| formula | space group | theory | remark | result |
|---|---|---|---|---|
| orthorhombic Pb3TiO6 | Cmc2_1, #36 | DFT-r2SCAN | - | ρ_calc 8.21 g/cm³ |
| tetragonal SrCaRuO4 | I4mm, #107 | DFT-r2SCAN | - | total magnetic moment per atom 0.3 Bohr magnetons per atom |
| tetragonal RhPt12Cu3 | P4/mmm, #123 | DFT-r2SCAN | - | nearest-neighbour Pt–Cu distance 2.73 Å; nearest-neighbour spacing d(Pt–Pt) 2.73 Å; nearest-neighbour Rh–Pt distance 2.74 Å |
| tetragonal Cs4MnSbCl12 | P4/mmm, #123 | r²SCAN+U+rVV10 | - | electron DOS effective mass 1.4 m0; conduction-band effective DOS at room temperature 4.1e+19 cm^-3; separation between the lowest conduction band and the next one of the same spin 0.27 eV; valence-band hole effective mass 9.8 m0; density-of-states mass md* for holes 6.2 m0; valence band effective density of states Nv at room temperature 3.8e+20 cm^-3 |
| Y2Ni2Ir2P3 | I-4m2 | DFT-r2SCAN | metallic, and in good metals electrons carry most of the heat | bulk-to-shear modulus ratio 2.01; P-wave velocity VP 5.63 km s⁻¹; transverse sound velocity 3.08 km s⁻¹; average sound speed v_avg 3.44 km s⁻¹; Debye temp. 408 K; κ_min 1.0 W m⁻¹ K⁻¹ |
| tetragonal LiLaF4 | I4_1/a, #88 | DFT-r2SCAN | - | mean Bader charge on lithium atoms 0.92 e; mean Bader charge on lanthanum atoms 2.38 e; mean Bader charge on fluorine atoms -0.82 e |
| orthorhombic HfZr2CoCu2Al3 | Amm2, #38 | DFT-r2SCAN | - | per-atom electron population of the occupied Hf(5d) states 3.1; centroid of the occupied Hf 5d PDOS (EF = 0) -2.02 eV; per-atom electron population of the occupied Zr(4d) states 3.1; centroid of the occupied Zr 4d PDOS (EF = 0) -1.85 eV; per-atom electron population of the occupied Co(3d) states 8.0; centroid of the occupied Co 3d PDOS (EF = 0) -1.61 eV |
| orthorhombic YNi2Zn10 | Fmmm, #69 | DFT-r2SCAN | - | hyperbolic spectral bandwidth Δ(ħω) 0.00 eV; interband ε2 averaged over 800–2500 nm 50 |